Calculated properties

[RPBE on rescaled r²SCAN geometries] Al3Sc (Pm-3m, No. 221), free-standing (111) nanofilm (thickness 0.71 nm), 3 ML, T = 300 K, I ∥ [1-21] (remark: not checked against measurements): ballistic electrical conductance per unit width with a rigid -0.2 eV shift of the Fermi level = 5.04 G₀/nm, ballistic electrical conductance per unit width with a rigid -0.1 eV shift of the Fermi level = 2.87 G₀/nm, ballistic electrical conductance per unit width with a rigid +0.1 eV shift of the Fermi level = 4.44 G₀/nm, ballistic electrical conductance per unit width with a rigid +0.2 eV shift of the Fermi level = 4.93 G₀/nm
[r2SCAN] Co at the Σ13 (510) symmetric tilt grain boundary about [001] in fcc Cu, one impurity atom per 0.98 nm² (remark: not checked against measurements): energy change on moving the solute from a substitutional site in bulk Cu to the free-surface site where cleavage leaves it = 0.10 eV
[HSE06 on r²SCAN geometries] non-crystalline In-Zn oxide of metal composition In:Zn = 2:1, In atom (bonded to 5 O at 2.08 to 2.27 Å), quenched, defect-free, sample ID 2 (remark: such values missed their lab check, which had only other elements; a learned potential made the glass): ¹¹⁵In NMR quadrupolar coupling parameter C_Q = 299 MHz
[r²SCAN on r²SCAN+rVV10 geometries] amorphous SiOCN with 11% H (modelled as Si40O40N18C10H14), reaction Si-C + NH3 → Si-NH2 + H-C of one molecule with one Si-C bond, at one 1.89 Å bond picked for a low transition state, with the attacked Si bonded to 2 O, 1 N and 1 C, and the leaving C to 2 H and 2 Si at angles of 101°, 111° and 118° to the bond (remark: barely checked against measurements; the glass is a bond-switching model; probably about 0.2 eV too low, to judge by coupled cluster on molecules): energy of the transition state with respect to the separated reactants (free molecule and glass) = 1.34 eV, barrier to reaction from the molecule's energetically most favourable state beside the bond = 1.27 eV
[r²SCAN+rVV10] ZrCp(NMe2)3 adsorbed on bare amorphous InGaZnO4, coverage 0.86 per nm², intact (remark: not checked against measurements; one small patch, and a learned potential made the glass; at best metastable, as a reacted form is lower in r2SCAN+rVV10): E_ads (negative for stable adsorption) = -3.71 eV
[ωB97M-V/SMD//B3LYP-D4] cleavage of the Sn–O bond by aqueous OH⁻ in the Sn(OH)3-OSn(OH)3 cluster model of SnO2, no further explicit waters, etchant at 1 mol/L, hydrolysis (remark: this method missed its lab check; includes the metal's uptake of water; the metal may hold too few waters; with so few waters the separated reactants lie too high, so the etchant seems too reactive; forms with a further bridge, which can be much lower, were left out): E_elec(RC) rel. to isolated reactants = -167.1 kJ/mol, electronic activation energy ΔE‡ for breaking the Sn–O bond, referenced to infinitely separated reactants = -75.3 kJ/mol, electronic energy change from the isolated reactants to the product complex = -83.7 kJ/mol
[RPBE//rev-vdW-DF2] reaction TiCp2* → Ti(cyclo[CCHCHCHCH])(Cp)* + H* on Si-terminated C54-TiSi2(111): E_TS − E_IS, with the adsorbed reactant as initial state = 1.04 eV
[DD-PBE0 on HSE06 geometries] monoclinic ZrO2, Vac_Zr-Vac_O complex, charge -3, spin 1/2, on the O site with 3 Zr at a mean 2.09 Å, about C1 symmetry, nucleus: O with 4 Zr at 2.12 to 2.28 Å, 4.93 Å from the atom with the most spin (remark: the sign means little, as η is near 1): ¹⁷O quadrupolar coupling constant C_Q = -0.79 MHz
[r2SCAN] non-crystalline Ga-Zn oxide of metal composition Ga:Zn = 1:2, Zn atom (bonded to 4 O; 3.16 Å from the defect) at interstitial H (charge -1; as a hydroxyl; nearest metals Ga at 2.3 Å, Ga at 2.5 Å, Ga at 2.6 Å, Zn at 3.1 Å and Zn at 3.1 Å) (remark: such values missed their lab check; a learned potential made the glass; metals trap two of the electrons, and in HSE06 such forms are almost never as stable as charge +1): ⁶⁷Zn C_Q = 19.2 MHz, quadrupole asymmetry parameter η = 0.60
[ωB97M-V/C-PCM//B3LYP-D4] Ge–O bond breaking by H2SO4(aq) in the oxide of SiGe modeled as a Ge(OH)3-OSiH3 cluster, explicit solvation by 3 extra waters, 1 molar etchant in preassociated form, associative channel (remark: this method missed its lab check): free energy of adduct intermediate IM3 with respect to the isolated reactants at 25 °C = 27.3 kJ/mol, Gibbs free energy change at 25 °C on going from the separated reactants to transition state 4 (breaking of the Ge-O bond) = 35.5 kJ/mol, G(product complex) − G(separated reactants) at 25 °C = 38.7 kJ/mol
[B2GP-PLYP-D3(BJ)//ωB97X-D3(BJ)] electron-impact ion-pair formation from gas-phase RuH(PF3)2 giving Ru(PF3)2⁺ and H⁻ (remark: not checked against measurements): E_th (thermochemical, 0 K) = 9.52 eV
[r²SCAN+rVV10] polar orthorhombic (Pca21) ZrO2 with Mg on 3.12% of the cation sites and compensating vacancies on 1.56% of the O sites, ε = +3% (biaxial), (001) film, Zr31MgO63 SQS supercell, uniform P reversal, spacer and polar layers trading places (remark: not checked against measurements; the path passes a structure below both polar states): ferroelectric switching barrier = 9.3 meV per formula unit
[r²SCAN-D4//ωB97X-D3(BJ)] the gas-phase dissociative electron attachment e⁻ + SrO → Sr + O⁻ (remark: not checked against measurements): E_th (thermochemical, 0 K) = 3.29 eV
[r2SCAN] SnO2:Cl (P42/mnm, 3.12% of the O sublattice, [Cl] = 1.7×10²¹ cm⁻³), ordered neutral dopants, lattice constants fixed at pristine r2SCAN values, dopant site symmetry mm2, SOC neglected (remark: the same calculation in HSE06 missed its lab check; another form is close in energy, and other methods may prefer it): increase in the optical gap ΔE_g,opt (undoped host, rigid bands, equal electron density) = 1.818 eV, Drude effective mass of the dopant-free host with as many conduction electrons, modelled with rigid bands = 0.454 m_0, unscreened Drude plasma frequency of the pure host with equivalent rigid-band electron doping = 2.29 eV
[transition-state theory on ωB97M-V//r²SCAN+rVV10] amorphous SiO2 with 4.1 OH per nm², reaction O-H* + Hf(MeCp)2Me(OMe) → O-Hf(MeCp)2Me* + MeOH (Hf(MeCp)2Me(OMe) = methoxo(methyl)bis(methylcyclopentadienyl)hafnium) at a full inhibitor layer of trimethoxy(propyl)silane (bound by Si(nPr)(OMe)3 + H* → SiC5H13O2* + CH4O; 2.8 per nm²), 1.45 nm² cell, gas at 10 Pa (remark: not checked against measurements; from a constrained structure, not a true saddle; one patch of a glass that a learned potential made; the slab has a lower form; with estimated vibrations): log10 of the rate constant from the adsorbed state in s⁻¹ at 250 °C = -27.8
[B2GP-PLYP-D3(BJ)//ωB97X-D3(BJ)] InH⁻ + Cl dissociation channel of electron attachment to an isolated InHCl molecule (remark: not checked against measurements): E_th (thermochemical, 0 K) = 2.41 eV
[PBE0-D4//rev-vdW-DF2] solid Ru(C6H4N)(C5H5) (C6H4N has SMILES [N-]=C=C1C=CC=C1), molecular crystal, space group P212121, 4 formula units per primitive cell, hypothetical packing copied from the Fe analogue (remark: the same calculation in rev-vdW-DF2 missed its lab check on differences between like compounds): static energy of sublimation ΔE_sub, phonons and molecular vibrations excluded = 97.0 kJ/mol, sublimation enthalpy ΔH_sub at 298 K = 91.0 kJ/mol, static sublimation energy (D4 dispersion term only) = 88.7 kJ/mol
[r²SCAN+rVV10] Os on Ir(111) in pseudomorphic registry: ε_∥ vs. own hcp (0001) (+ tensile, − compressive) = -0.7 %
[HSE06] Si2N2O (Cmc21, No. 36), Vac_N, charge +2, spin 1/2, about C1 symmetry, nucleus: N with 3 Si at 1.69 to 1.74 Å, 1.69 Å from the atom with the most spin (remark: this charge is never the stable one): smallest-magnitude principal value of the ¹⁴N hyperfine tensor = 9.59 MHz, principal component of A(¹⁴N) with the second-largest magnitude = 9.74 MHz, ¹⁴N HFC tensor principal value of greatest magnitude = 18.6 MHz, core spin-polarisation contribution to the ¹⁴N Fermi contact term = -2.57 MHz
[RPBE//r²SCAN+rVV10] hydroxylated (001) surface of monoclinic HfO2, bearing 7.6 bridging OH groups per square nanometre, reaction O-H* + O-HfCl3* → (O)2HfCl2* + HCl (later ligand exchange; following O-H* + HfCl4 → O-HfCl3* + HCl; the grafted Hf is bonded to two O and one OH of the surface; one surface proton has also moved), in-plane supercell area 1.06 nm² (remark: not checked against measurements; may be largely strain): net reaction energy to the desorbed, separated products = 0.79 eV, energy change of reaction up to the adsorbed products = 0.89 eV, energy cost of desorbing the gaseous product from the surface = -0.10 eV
[transition-state theory on r²SCAN+rVV10] bare TiN(100), bis(ethylbenzene)molybdenum adsorbed on a full inhibitor layer of pyridine (bound by pyridine → C5H4N* + ½ H2; 4.5 per nm²), 1.78 nm² cell (remark: not checked against measurements; a structure isn't fully relaxed; its electronic state is in doubt; with estimated vibrations): Arrhenius activation energy of molecular desorption at 250 °C = 0.59 eV, log10(ν_des / s⁻¹) for desorption of the intact molecule at 250 °C = 18.4, log10 of the molecular desorption rate constant in s⁻¹ at 150 °C = 11.4, log10 of the molecular desorption rate constant in s⁻¹ at 250 °C = 12.8
[r²SCAN+rVV10] amorphous TiO2 with 4.1 OH per nm², full inhibitor layer of acetylacetone (enol) (bound by Hacac + OH* → C5H7O2* + H2O), 1.46 nm² cell, 2.0 molecules per nm² (remark: one patch of a glass that a learned potential made; sensitive to the site): widest opening diameter with the most weakly bound molecule removed = 6.5 Å, surface coverage θ from the molecules' van der Waals radii = 0.64, largest opening diameter = 4.3 Å, average layer height above the surface, taken at the molecules' uppermost atoms = 3.3 Å
[rev-vdW-DF2 + harmonic transition-state theory] H diffusion into the Ir(100) surface, H coverage 1.7 × 10¹⁴ cm⁻², on-surface → subsurface (to 2.15 Å depth), lowest-energy site for each, w/o tunneling (remark: the real surface reconstructs, unlike this one; not fully relaxed): base-10 logarithm of the rate constant in s⁻¹ at 200 °C = -8.7, base-10 logarithm of the rate constant in s⁻¹ at 300 °C = -4.9, base-10 logarithm of the rate constant in s⁻¹ at 400 °C = -2.2
[r²SCAN+rVV10] SiMe3(NMe2) adsorbed on bare monoclinic WO3(001), coverage 0.92 per nm², intact (remark: not checked against measurements): E_ads (negative for stable adsorption) = -0.96 eV